Formula	System	Theory	Remark	Electron affinity [eV]
GST124 (GeSb₂Te₄)	two-dimensional crystal	PBE0@PBE	doubtful	4.48
ordered Hf₀.₅Zr₀.₅SSe	two-dimensional crystal, biaxial strain ε_∥ = +1%	HSE06@PBE	-	4.82
Sn3CdO4	sheet	DFT-PBE	doubtful	3.58
antimony selenide (Sb₂Se₃)	two-dimensional crystal	DFT-PBEsol	-	4.45
GaSe	sheet, -0.5% uniaxial strain along a shortest lattice vector	DFT (r2SCAN)	-	3.54
ordered Sn₀.₅Ge₀.₅S₂	two-dimensional crystal, -1% in-plane uniaxial strain perpendicular to the shortest lattice vector	HSEsol	-	5.48
tungsten dioxide (WO₂)	two-dimensional crystal	HSE06@PBE	-	4.59
hafnium nitride iodide (HfNI)	two-dimensional crystal	SCAN	-	4.11
BiSbSTe₂	two-dimensional crystal, biaxial strain ε_∥ = -0.5%	TPSS	-	4.35
lead bromide (PbBr₂)	two-dimensional crystal	DFT (r2SCAN)	-	4.11
HfPt2SSe5	sheet, -1% uniaxial strain along a shortest lattice vector	PW91	doubtful	4.77
PbFI	two-dimensional crystal, biaxial strain ε_∥ = -0.75%	vdW-DF-cx	-	4.20
PbO	sheet, +1% biaxial strain in its plane	PW91	-	2.14
ordered W₀.₅Mo₀.₅SSe	two-dimensional crystal, biaxial strain ε_∥ = -0.8%	DFT-PBEsol	-	3.75
InSbTe₃	two-dimensional crystal, biaxial strain ε_∥ = +1%	DFT-PBEsol	doubtful	4.63
ordered W₀.₅Mo₀.₅Se₂	two-dimensional crystal	DFT-PBEsol	-	3.70
gallium telluride (GaTe)	two-dimensional crystal, biaxial strain ε_∥ = +3%	PBE+D4	-	3.98
PtZrS4	sheet	HSE06@PBE	-	4.58
PbZrBr6	sheet	DFT (LDA)	-	4.36
ordered Sn₀.₅Ge₀.₅Bi₂Te₄	two-dimensional crystal	PBEsol+D3(BJ)	doubtful	5.03
MnBiSbTe4	sheet	DFT (LDA)	-	4.54
indium monoselenide (InSe)	two-dimensional crystal	PBE+D4	-	4.49
Si₃C₅	two-dimensional crystal, biaxial strain ε_∥ = -1.6%	HSE06@PBE	doubtful	3.92
ordered H₂Mg₀.₅Cd₀.₅O₂	two-dimensional crystal, biaxial strain ε_∥ = +4%	DFT (LDA)	-	2.04
ordered WTe₁.₅S₀.₅	two-dimensional crystal	DFT-PBEsol	doubtful	3.43
indium(I) iodide (InI)	two-dimensional crystal, +0.5% in-plane uniaxial strain perpendicular to the shortest lattice vector	hybrid DFT (HSE06)	-	2.51
ordered In₀.₅Ga₀.₅S	two-dimensional crystal, biaxial strain ε_∥ = +3%	PBEsol+SOC	doubtful	4.87
BiSbTe₂Se	two-dimensional crystal	hybrid DFT (HSE06)	doubtful	4.78
ordered W₀.₅Mo₀.₅S₂	two-dimensional crystal	SCAN	-	4.10
Bi2Te3	sheet, +0.75% biaxial strain in its plane	DFT-PBE	-	4.59
PtSe2	sheet, -0.5% uniaxial strain in its plane, at right angles to a shortest lattice vector	DFT (r2SCAN)	-	4.37
WMoO6	sheet, +1% biaxial strain in its plane	hybrid DFT (HSE06)	doubtful	7.18